α-quartz SiO2 (P3221), interstitial H next to interstitial O, charge 0, spin 1/2, about C1 symmetry, nucleus: O with 2 Si at 1.60 to 1.61 Å, 2.32 Å from the atom with the most spin / hybrid DFT (HSE06) / ¹⁷O isotropic hyperfine coupling constant -31.6 MHz / anisotropic ¹⁷O hyperfine coupling constant b (A∥ = a + 2b) -11.3 MHz / eQV_zz/h at the ¹⁷O nucleus -5.63 MHz / η_EFG 0.16 / N↑ − N↓ in the atom's Voronoi cell 0.061 electrons / s-orbital spin population in the atom's PAW sphere 0.004 electrons
monoclinic HfO2 (P2_1/c), oxygen–silicon defect pair (O_{i}–Si_{Hf}), charge +1, spin 1/2, about C1 symmetry, nucleus: O with 1 O at 1.32 Å, 1 Si at 1.83 Å and 1 Hf at 2.68 Å, part of the defect and with the most spin / r²SCAN on HSE06 geometries (remark: in a test radical the isotropic part was over 25% off the all-electron value) / ¹⁷O isotropic hyperfine coupling constant -68.8 MHz / anisotropic ¹⁷O hyperfine coupling constant b (A∥ = a + 2b) -89.2 MHz
wurtzite OZn (P6_3mc), arsenic replacing oxygen, charge 0, spin 1/2, about Cs symmetry, nucleus: O with 4 Zn at 1.97 to 1.98 Å, 3.21 Å from the atom with the most spin / hybrid DFT (HSE06) / ¹⁷O isotropic hyperfine coupling constant -29.0 MHz / anisotropic ¹⁷O hyperfine coupling constant b (A∥ = a + 2b) -9.41 MHz / eQV_zz/h at the ¹⁷O nucleus -0.99 MHz / η_EFG 0.06 / N↑ − N↓ in the atom's Voronoi cell 0.061 electrons / s-orbital spin population in the atom's PAW sphere 0.004 electrons
ordered Hf0.5Zr0.5O2 (Pc), oxygen–hafnium divacancy (Vac_{O}–Vac_{Hf}), polar orthorhombic phase, Hf and Zr in alternate (001) planes, charge -3, spin 1/2, on the O site with 2 Hf and 1 Zr at a mean 2.11 Å, about C1 symmetry, nucleus: O with 1 Hf at 1.94 Å and 1 Zr at 1.99 Å, 3.07 Å from the atom with the most spin / DD-PBE0 on HSE06 geometries / ¹⁷O isotropic hyperfine coupling constant -9.34 MHz / anisotropic ¹⁷O hyperfine coupling constant b (A∥ = a + 2b) -1.37 MHz / eQV_zz/h at the ¹⁷O nucleus -0.88 MHz / N↑ − N↓ in the atom's Voronoi cell 0.036 electrons